DFT results

La2Rh2Au [P4/mbm]
functional: r2SCAN
formation energy per atom: -0.8 eV per atom